| Crystal | Space group | System | Method | Remark | Result |
|---|---|---|---|---|---|
| orthorhombic Hg2ZnS3 | Cmc21, #36 | temperature: 300, mass of: Hg, mass: 65.4 | Boltzmann equation in r²SCAN, with Hg's mass set to 65.4 | - | average lattice thermal conductivity at 300 K (BTE, r2SCAN) with the atomic mass of one element changed 1.64 W m-1 K-1; lattice thermal conductivity along the most conductive direction at 300 K (BTE, r2SCAN, atomic mass of one element changed) 1.73 W m-1 K-1; lattice thermal conductivity along the least conductive direction at 300 K (BTE, r2SCAN, one element's atomic mass modified) 1.58 W m-1 K-1; ratio of κph along the most conductive direction to that along the least conductive at 300 K with one element assigned a different mass (Boltzmann transport, r²SCAN meta-GGA) 1.10; r2SCAN BTE isotope-pure κph at T = 300 K, averaged over directions, with one element assigned a different mass 1.64 W m-1 K-1; mean fractional linewidth ⟨Γ/ω⟩ at T = 300 K from the phonon BTE (r2SCAN, one element assigned a different mass) 5.56 % |
| monoclinic HgZn2Se3 | Cc, #9 | temperature: 300, mass of: Hg, mass: 112.4 | Boltzmann equation in r²SCAN+rVV10, with Hg's mass set to 112.4 | - | average lattice thermal conductivity at 300 K (BTE, r2SCAN) with the atomic mass of one element changed 1.91 W m-1 K-1; lattice thermal conductivity along the most conductive direction at 300 K (BTE, r2SCAN, atomic mass of one element changed) 2.07 W m-1 K-1; lattice thermal conductivity along the least conductive direction at 300 K (BTE, r2SCAN, one element's atomic mass modified) 1.65 W m-1 K-1; ratio of κph along the most conductive direction to that along the least conductive at 300 K with one element assigned a different mass (Boltzmann transport, r²SCAN meta-GGA) 1.26; r2SCAN BTE isotope-pure κph at T = 300 K, averaged over directions, with one element assigned a different mass 1.92 W m-1 K-1; mean fractional linewidth ⟨Γ/ω⟩ at T = 300 K from the phonon BTE (r2SCAN, one element assigned a different mass) 3.47 % |
| X2-Lu2SiO5 | C2/c, #15 | temperature: 300, mass of: Lu, mass: 45.0 | Boltzmann equation in r²SCAN, with Lu's mass set to 45 | - | average lattice thermal conductivity at 300 K (BTE, r2SCAN) with the atomic mass of one element changed 4.57 W m-1 K-1; lattice thermal conductivity along the most conductive direction at 300 K (BTE, r2SCAN, atomic mass of one element changed) 4.83 W m-1 K-1; lattice thermal conductivity along the least conductive direction at 300 K (BTE, r2SCAN, one element's atomic mass modified) 4.32 W m-1 K-1; ratio of κph along the most conductive direction to that along the least conductive at 300 K with one element assigned a different mass (Boltzmann transport, r²SCAN meta-GGA) 1.12; r2SCAN BTE isotope-pure κph at T = 300 K, averaged over directions, with one element assigned a different mass 4.58 W m-1 K-1; mean fractional linewidth ⟨Γ/ω⟩ at T = 300 K from the phonon BTE (r2SCAN, one element assigned a different mass) 1.64 % |
| rhombohedral NiPtF6 | R-3, #148 | temperature: 300, mass of: Pt, mass: 95.6 | Boltzmann equation in r²SCAN, with Pt's mass set to 95.6 | without scattering by spins | average lattice thermal conductivity at 300 K (BTE, r2SCAN) with the atomic mass of one element changed 12.43 W m-1 K-1; lattice thermal conductivity along the most conductive direction at 300 K (BTE, r2SCAN, atomic mass of one element changed) 15.73 W m-1 K-1; lattice thermal conductivity along the least conductive direction at 300 K (BTE, r2SCAN, one element's atomic mass modified) 10.78 W m-1 K-1; ratio of κph along the most conductive direction to that along the least conductive at 300 K with one element assigned a different mass (Boltzmann transport, r²SCAN meta-GGA) 1.46; r2SCAN BTE isotope-pure κph at T = 300 K, averaged over directions, with one element assigned a different mass 12.48 W m-1 K-1; lattice thermal conductivity along the a axis at 300 K from the Boltzmann transport equation in r2SCAN with the atomic mass of one element changed 10.78 W m-1 K-1 |
| ZnBeSe2 | I-42d | temperature: 300, grain: 20, mass of: Zn, mass: 200.6 | Boltzmann equation in r²SCAN, with Zn's mass set to 200.6 | - | average lattice thermal conductivity at 300 K (BTE, r2SCAN) with the atomic mass of one element changed 9.04 W m-1 K-1; lattice thermal conductivity along the most conductive direction at 300 K (BTE, r2SCAN, atomic mass of one element changed) 9.10 W m-1 K-1; lattice thermal conductivity along the least conductive direction at 300 K (BTE, r2SCAN, one element's atomic mass modified) 9.01 W m-1 K-1; ratio of κph along the most conductive direction to that along the least conductive at 300 K with one element assigned a different mass (Boltzmann transport, r²SCAN meta-GGA) 1.01; r2SCAN BTE isotope-pure κph at T = 300 K, averaged over directions, with one element assigned a different mass 9.49 W m-1 K-1; mean fractional linewidth ⟨Γ/ω⟩ at T = 300 K from the phonon BTE (r2SCAN, one element assigned a different mass) 0.79 % |
| chalcopyrite CdSiAs2 | - | temperature: 300, mass of: Cd, mass: 28.1 | Boltzmann equation in r²SCAN, with Cd's mass set to 28.1 | - | average lattice thermal conductivity at 300 K (BTE, r2SCAN) with the atomic mass of one element changed 15.78 W m-1 K-1; lattice thermal conductivity along the most conductive direction at 300 K (BTE, r2SCAN, atomic mass of one element changed) 16.56 W m-1 K-1; lattice thermal conductivity along the least conductive direction at 300 K (BTE, r2SCAN, one element's atomic mass modified) 14.22 W m-1 K-1; ratio of κph along the most conductive direction to that along the least conductive at 300 K with one element assigned a different mass (Boltzmann transport, r²SCAN meta-GGA) 1.16; r2SCAN BTE isotope-pure κph at T = 300 K, averaged over directions, with one element assigned a different mass 15.88 W m-1 K-1; mean fractional linewidth ⟨Γ/ω⟩ at T = 300 K from the phonon BTE (r2SCAN, one element assigned a different mass) 0.71 % |
| cubic ordered Mg0.75Hg0.25Te | P-43m, #215 | temperature: 300, mass of: Hg, mass: 65.4 | Boltzmann equation in r²SCAN+rVV10, with Hg's mass set to 65.4 | - | average lattice thermal conductivity at 300 K (BTE, r2SCAN) with the atomic mass of one element changed 4.33 W m-1 K-1; lattice thermal conductivity along the most conductive direction at 300 K (BTE, r2SCAN, atomic mass of one element changed) 4.33 W m-1 K-1; lattice thermal conductivity along the least conductive direction at 300 K (BTE, r2SCAN, one element's atomic mass modified) 4.33 W m-1 K-1; ratio of κph along the most conductive direction to that along the least conductive at 300 K with one element assigned a different mass (Boltzmann transport, r²SCAN meta-GGA) 1.00; r2SCAN BTE isotope-pure κph at T = 300 K, averaged over directions, with one element assigned a different mass 4.41 W m-1 K-1; mean fractional linewidth ⟨Γ/ω⟩ at T = 300 K from the phonon BTE (r2SCAN, one element assigned a different mass) 1.83 % |
| trigonal Mg2Al2Po5 | P-3m1, #164 | temperature: 300, mass of: Po, mass: 79.0 | Boltzmann equation in r²SCAN+rVV10, with Po's mass set to 79 | - | average lattice thermal conductivity at 300 K (BTE, r2SCAN) with the atomic mass of one element changed 2.31 W m-1 K-1; lattice thermal conductivity along the most conductive direction at 300 K (BTE, r2SCAN, atomic mass of one element changed) 3.02 W m-1 K-1; lattice thermal conductivity along the least conductive direction at 300 K (BTE, r2SCAN, one element's atomic mass modified) 0.89 W m-1 K-1; ratio of κph along the most conductive direction to that along the least conductive at 300 K with one element assigned a different mass (Boltzmann transport, r²SCAN meta-GGA) 3.40; r2SCAN BTE isotope-pure κph at T = 300 K, averaged over directions, with one element assigned a different mass 2.31 W m-1 K-1; mean fractional linewidth ⟨Γ/ω⟩ at T = 300 K from the phonon BTE (r2SCAN, one element assigned a different mass) 3.75 % |
| monoclinic TiS3 | P21/m, #11 | temperature: 300, mass of: Ti, mass: 91.2 | Boltzmann equation in r²SCAN+D4, with Ti's mass set to 91.2 | - | average lattice thermal conductivity at 300 K (BTE, r2SCAN) with the atomic mass of one element changed 8.08 W m-1 K-1; lattice thermal conductivity along the most conductive direction at 300 K (BTE, r2SCAN, atomic mass of one element changed) 16.11 W m-1 K-1; lattice thermal conductivity along the least conductive direction at 300 K (BTE, r2SCAN, one element's atomic mass modified) 1.27 W m-1 K-1; ratio of κph along the most conductive direction to that along the least conductive at 300 K with one element assigned a different mass (Boltzmann transport, r²SCAN meta-GGA) 12.66; r2SCAN BTE isotope-pure κph at T = 300 K, averaged over directions, with one element assigned a different mass 8.14 W m-1 K-1; mean fractional linewidth ⟨Γ/ω⟩ at T = 300 K from the phonon BTE (r2SCAN, one element assigned a different mass) 2.25 % |
| monoclinic AgZnGaS3 | Cm, #8 | temperature: 300, mass of: S, mass: 79.0 | Boltzmann equation in r²SCAN+rVV10, with S's mass set to 79 | - | average lattice thermal conductivity at 300 K (BTE, r2SCAN) with the atomic mass of one element changed 2.72 W m-1 K-1; lattice thermal conductivity along the most conductive direction at 300 K (BTE, r2SCAN, atomic mass of one element changed) 3.26 W m-1 K-1; lattice thermal conductivity along the least conductive direction at 300 K (BTE, r2SCAN, one element's atomic mass modified) 2.40 W m-1 K-1; ratio of κph along the most conductive direction to that along the least conductive at 300 K with one element assigned a different mass (Boltzmann transport, r²SCAN meta-GGA) 1.35; r2SCAN BTE isotope-pure κph at T = 300 K, averaged over directions, with one element assigned a different mass 2.74 W m-1 K-1; mean fractional linewidth ⟨Γ/ω⟩ at T = 300 K from the phonon BTE (r2SCAN, one element assigned a different mass) 2.79 % |
| cubic Co4MnS8 | F-43m, #216 | temperature: 300, mass of: Mn, mass: 300.0 | Boltzmann equation in r²SCAN, with Mn's mass set to 300 | without scattering by electrons or spins; metallic, and in good metals electrons carry most of the heat; the lattice part leaves out scattering by electrons, so may be too high | average lattice thermal conductivity at 300 K (BTE, r2SCAN) with the atomic mass of one element changed 9.28 W m-1 K-1; lattice thermal conductivity along the most conductive direction at 300 K (BTE, r2SCAN, atomic mass of one element changed) 9.28 W m-1 K-1; lattice thermal conductivity along the least conductive direction at 300 K (BTE, r2SCAN, one element's atomic mass modified) 9.28 W m-1 K-1; ratio of κph along the most conductive direction to that along the least conductive at 300 K with one element assigned a different mass (Boltzmann transport, r²SCAN meta-GGA) 1.00; r2SCAN BTE isotope-pure κph at T = 300 K, averaged over directions, with one element assigned a different mass 9.30 W m-1 K-1; lattice thermal conductivity along the a axis at 300 K from the Boltzmann transport equation in r2SCAN with the atomic mass of one element changed 9.28 W m-1 K-1 |
| tetragonal Mg2HgCdSe4 | I-42m, #121 | temperature: 300, mass of: Hg, mass: 65.4 | Boltzmann equation in r²SCAN+rVV10, with Hg's mass set to 65.4 | - | average lattice thermal conductivity at 300 K (BTE, r2SCAN) with the atomic mass of one element changed 3.18 W m-1 K-1; lattice thermal conductivity along the most conductive direction at 300 K (BTE, r2SCAN, atomic mass of one element changed) 3.52 W m-1 K-1; lattice thermal conductivity along the least conductive direction at 300 K (BTE, r2SCAN, one element's atomic mass modified) 2.50 W m-1 K-1; ratio of κph along the most conductive direction to that along the least conductive at 300 K with one element assigned a different mass (Boltzmann transport, r²SCAN meta-GGA) 1.40; r2SCAN BTE isotope-pure κph at T = 300 K, averaged over directions, with one element assigned a different mass 3.23 W m-1 K-1; mean fractional linewidth ⟨Γ/ω⟩ at T = 300 K from the phonon BTE (r2SCAN, one element assigned a different mass) 2.13 % |
| tetragonal Ga2GeTe | I-42d, #122 | temperature: 300, grain: 20, mass of: Te, mass: 72.6 | Boltzmann equation in r²SCAN, with Te's mass set to 72.6 | - | average lattice thermal conductivity at 300 K (BTE, r2SCAN) with the atomic mass of one element changed 10.63 W m-1 K-1; lattice thermal conductivity along the most conductive direction at 300 K (BTE, r2SCAN, atomic mass of one element changed) 10.94 W m-1 K-1; lattice thermal conductivity along the least conductive direction at 300 K (BTE, r2SCAN, one element's atomic mass modified) 10.03 W m-1 K-1; ratio of κph along the most conductive direction to that along the least conductive at 300 K with one element assigned a different mass (Boltzmann transport, r²SCAN meta-GGA) 1.09; r2SCAN BTE isotope-pure κph at T = 300 K, averaged over directions, with one element assigned a different mass 10.90 W m-1 K-1; mean fractional linewidth ⟨Γ/ω⟩ at T = 300 K from the phonon BTE (r2SCAN, one element assigned a different mass) 0.89 % |
| AgZnInSe3 | Cm | temperature: 300, mass of: Se, mass: 127.6 | Boltzmann equation in r²SCAN+rVV10, with Se's mass set to 127.6 | - | average lattice thermal conductivity at 300 K (BTE, r2SCAN) with the atomic mass of one element changed 1.39 W m-1 K-1; lattice thermal conductivity along the most conductive direction at 300 K (BTE, r2SCAN, atomic mass of one element changed) 1.66 W m-1 K-1; lattice thermal conductivity along the least conductive direction at 300 K (BTE, r2SCAN, one element's atomic mass modified) 1.16 W m-1 K-1; ratio of κph along the most conductive direction to that along the least conductive at 300 K with one element assigned a different mass (Boltzmann transport, r²SCAN meta-GGA) 1.43; r2SCAN BTE isotope-pure κph at T = 300 K, averaged over directions, with one element assigned a different mass 1.40 W m-1 K-1; mean fractional linewidth ⟨Γ/ω⟩ at T = 300 K from the phonon BTE (r2SCAN, one element assigned a different mass) 4.00 % |
| orthorhombic MgGeN2 | Pna21 | temperature: 300, mass of: Mg, mass: 72.6 | Boltzmann equation in r²SCAN, with Mg's mass set to 72.6 | - | average lattice thermal conductivity at 300 K (BTE, r2SCAN) with the atomic mass of one element changed 51.58 W m-1 K-1; lattice thermal conductivity along the most conductive direction at 300 K (BTE, r2SCAN, atomic mass of one element changed) 53.15 W m-1 K-1; lattice thermal conductivity along the least conductive direction at 300 K (BTE, r2SCAN, one element's atomic mass modified) 50.02 W m-1 K-1; ratio of κph along the most conductive direction to that along the least conductive at 300 K with one element assigned a different mass (Boltzmann transport, r²SCAN meta-GGA) 1.06; r2SCAN BTE isotope-pure κph at T = 300 K, averaged over directions, with one element assigned a different mass 57.51 W m-1 K-1; mean fractional linewidth ⟨Γ/ω⟩ at T = 300 K from the phonon BTE (r2SCAN, one element assigned a different mass) 0.54 % |
| La2MgTiO6 | P21/c | temperature: 300, mass of: Mg, mass: 65.4 | Boltzmann equation in r²SCAN, with Mg's mass set to 65.4 | - | average lattice thermal conductivity at 300 K (BTE, r2SCAN) with the atomic mass of one element changed 4.06 W m-1 K-1; lattice thermal conductivity along the most conductive direction at 300 K (BTE, r2SCAN, atomic mass of one element changed) 4.63 W m-1 K-1; lattice thermal conductivity along the least conductive direction at 300 K (BTE, r2SCAN, one element's atomic mass modified) 3.55 W m-1 K-1; ratio of κph along the most conductive direction to that along the least conductive at 300 K with one element assigned a different mass (Boltzmann transport, r²SCAN meta-GGA) 1.30; r2SCAN BTE isotope-pure κph at T = 300 K, averaged over directions, with one element assigned a different mass 4.07 W m-1 K-1; mean fractional linewidth ⟨Γ/ω⟩ at T = 300 K from the phonon BTE (r2SCAN, one element assigned a different mass) 3.01 % |
| triclinic As2OSe2 | P-1, #2 | temperature: 300, mass of: Se, mass: 32.1 | Boltzmann equation in r²SCAN+rVV10, with Se's mass set to 32.1 | - | average lattice thermal conductivity at 300 K (BTE, r2SCAN) with the atomic mass of one element changed 1.58 W m-1 K-1; lattice thermal conductivity along the most conductive direction at 300 K (BTE, r2SCAN, atomic mass of one element changed) 2.34 W m-1 K-1; lattice thermal conductivity along the least conductive direction at 300 K (BTE, r2SCAN, one element's atomic mass modified) 0.93 W m-1 K-1; ratio of κph along the most conductive direction to that along the least conductive at 300 K with one element assigned a different mass (Boltzmann transport, r²SCAN meta-GGA) 2.50; r2SCAN BTE isotope-pure κph at T = 300 K, averaged over directions, with one element assigned a different mass 1.59 W m-1 K-1; mean fractional linewidth ⟨Γ/ω⟩ at T = 300 K from the phonon BTE (r2SCAN, one element assigned a different mass) 2.40 % |
| rhombohedral HgGa4Sb4Te | R3m, #160 | temperature: 300, mass of: Hg, mass: 69.7 | Boltzmann equation in r²SCAN, with Hg's mass set to 69.7 | - | average lattice thermal conductivity at 300 K (BTE, r2SCAN) with the atomic mass of one element changed 4.53 W m-1 K-1; lattice thermal conductivity along the most conductive direction at 300 K (BTE, r2SCAN, atomic mass of one element changed) 5.67 W m-1 K-1; lattice thermal conductivity along the least conductive direction at 300 K (BTE, r2SCAN, one element's atomic mass modified) 2.25 W m-1 K-1; ratio of κph along the most conductive direction to that along the least conductive at 300 K with one element assigned a different mass (Boltzmann transport, r²SCAN meta-GGA) 2.52; r2SCAN BTE isotope-pure κph at T = 300 K, averaged over directions, with one element assigned a different mass 4.59 W m-1 K-1; mean fractional linewidth ⟨Γ/ω⟩ at T = 300 K from the phonon BTE (r2SCAN, one element assigned a different mass) 1.79 % |
| chalcopyrite CuBSe2 | I-42d, #122 | temperature: 300, mass of: B, mass: 40.0 | Boltzmann equation in r²SCAN, with B's mass set to 40 | - | average lattice thermal conductivity at 300 K (BTE, r2SCAN) with the atomic mass of one element changed 6.93 W m-1 K-1; lattice thermal conductivity along the most conductive direction at 300 K (BTE, r2SCAN, atomic mass of one element changed) 7.73 W m-1 K-1; lattice thermal conductivity along the least conductive direction at 300 K (BTE, r2SCAN, one element's atomic mass modified) 6.53 W m-1 K-1; ratio of κph along the most conductive direction to that along the least conductive at 300 K with one element assigned a different mass (Boltzmann transport, r²SCAN meta-GGA) 1.18; r2SCAN BTE isotope-pure κph at T = 300 K, averaged over directions, with one element assigned a different mass 7.10 W m-1 K-1; mean fractional linewidth ⟨Γ/ω⟩ at T = 300 K from the phonon BTE (r2SCAN, one element assigned a different mass) 1.40 % |
| double perovskite Ca2ScSbO6 | - | temperature: 300, mass of: Sc, mass: 114.8 | Boltzmann equation in r²SCAN, with Sc's mass set to 114.8 | - | average lattice thermal conductivity at 300 K (BTE, r2SCAN) with the atomic mass of one element changed 6.21 W m-1 K-1; lattice thermal conductivity along the most conductive direction at 300 K (BTE, r2SCAN, atomic mass of one element changed) 6.58 W m-1 K-1; lattice thermal conductivity along the least conductive direction at 300 K (BTE, r2SCAN, one element's atomic mass modified) 6.03 W m-1 K-1; ratio of κph along the most conductive direction to that along the least conductive at 300 K with one element assigned a different mass (Boltzmann transport, r²SCAN meta-GGA) 1.09; r2SCAN BTE isotope-pure κph at T = 300 K, averaged over directions, with one element assigned a different mass 6.23 W m-1 K-1; mean fractional linewidth ⟨Γ/ω⟩ at T = 300 K from the phonon BTE (r2SCAN, one element assigned a different mass) 1.83 % |
| Dy2TeSe2 | Immm | temperature: 300, mass of: Dy, mass: 45.0 | Boltzmann equation in r²SCAN, with Dy's mass set to 45 | - | average lattice thermal conductivity at 300 K (BTE, r2SCAN) with the atomic mass of one element changed 6.40 W m-1 K-1; lattice thermal conductivity along the most conductive direction at 300 K (BTE, r2SCAN, atomic mass of one element changed) 7.49 W m-1 K-1; lattice thermal conductivity along the least conductive direction at 300 K (BTE, r2SCAN, one element's atomic mass modified) 4.31 W m-1 K-1; ratio of κph along the most conductive direction to that along the least conductive at 300 K with one element assigned a different mass (Boltzmann transport, r²SCAN meta-GGA) 1.74; r2SCAN BTE isotope-pure κph at T = 300 K, averaged over directions, with one element assigned a different mass 6.51 W m-1 K-1; mean fractional linewidth ⟨Γ/ω⟩ at T = 300 K from the phonon BTE (r2SCAN, one element assigned a different mass) 2.39 % |
| antiperovskite Ca3SnO | - | temperature: 300, mass of: Sn, mass: 72.6 | Boltzmann equation in r²SCAN, with Sn's mass set to 72.6 | - | average lattice thermal conductivity at 300 K (BTE, r2SCAN) with the atomic mass of one element changed 7.74 W m-1 K-1; lattice thermal conductivity along the most conductive direction at 300 K (BTE, r2SCAN, atomic mass of one element changed) 7.74 W m-1 K-1; lattice thermal conductivity along the least conductive direction at 300 K (BTE, r2SCAN, one element's atomic mass modified) 7.74 W m-1 K-1; ratio of κph along the most conductive direction to that along the least conductive at 300 K with one element assigned a different mass (Boltzmann transport, r²SCAN meta-GGA) 1.00; r2SCAN BTE isotope-pure κph at T = 300 K, averaged over directions, with one element assigned a different mass 8.02 W m-1 K-1; mean fractional linewidth ⟨Γ/ω⟩ at T = 300 K from the phonon BTE (r2SCAN, one element assigned a different mass) 1.39 % |
| tetragonal BaZn2BeO4 | I-42m, #121 | temperature: 300, grain: 20, mass of: Ba, mass: 87.6 | Boltzmann equation in r²SCAN, with Ba's mass set to 87.6 | - | average lattice thermal conductivity at 300 K (BTE, r2SCAN) with the atomic mass of one element changed 5.05 W m-1 K-1; lattice thermal conductivity along the most conductive direction at 300 K (BTE, r2SCAN, atomic mass of one element changed) 5.52 W m-1 K-1; lattice thermal conductivity along the least conductive direction at 300 K (BTE, r2SCAN, one element's atomic mass modified) 4.11 W m-1 K-1; ratio of κph along the most conductive direction to that along the least conductive at 300 K with one element assigned a different mass (Boltzmann transport, r²SCAN meta-GGA) 1.34; r2SCAN BTE isotope-pure κph at T = 300 K, averaged over directions, with one element assigned a different mass 5.10 W m-1 K-1; mean fractional linewidth ⟨Γ/ω⟩ at T = 300 K from the phonon BTE (r2SCAN, one element assigned a different mass) 2.99 % |
| hexagonal Ca3As2P | P-62m, #189 | temperature: 300, mass of: P, mass: 74.9 | Boltzmann equation in r²SCAN+rVV10, with P's mass set to 74.9 | - | average lattice thermal conductivity at 300 K (BTE, r2SCAN) with the atomic mass of one element changed 5.88 W m-1 K-1; lattice thermal conductivity along the most conductive direction at 300 K (BTE, r2SCAN, atomic mass of one element changed) 5.88 W m-1 K-1; lattice thermal conductivity along the least conductive direction at 300 K (BTE, r2SCAN, one element's atomic mass modified) 5.87 W m-1 K-1; ratio of κph along the most conductive direction to that along the least conductive at 300 K with one element assigned a different mass (Boltzmann transport, r²SCAN meta-GGA) 1.00; r2SCAN BTE isotope-pure κph at T = 300 K, averaged over directions, with one element assigned a different mass 5.91 W m-1 K-1; mean fractional linewidth ⟨Γ/ω⟩ at T = 300 K from the phonon BTE (r2SCAN, one element assigned a different mass) 1.24 % |